Be2CdHgTe4 in I-4 by DFT (PBEsol) -> K$_0$ 50 GPa
ScPt2 in I4/mmm by DFT (PBEsol) -> N(E) within ~0.2 eV of E$_F$ 0.654 states/eV per atom, mean carrier speed at the Fermi energy 3.523 10⁵ m/s, isotropically averaged Drude plasma energy 4.214 eV, free-carrier plasma energy in the ab plane 3.864 eV, unscreened plasma frequency along c 4.839 eV, direction-averaged ρλ 12.03 10⁻¹⁶ Ω m²
orthorhombic ordered Cd$_{0.25}$Mg$_{0.75}$Te in Pmm2 by HSE06 hybrid DFT (remark: without LO-TO splitting) -> top zone-centre optical mode 275 cm^-1
tetragonal CuLaP in I4$_1$md by r2SCAN+SOC -> computed bandgap 0.00 eV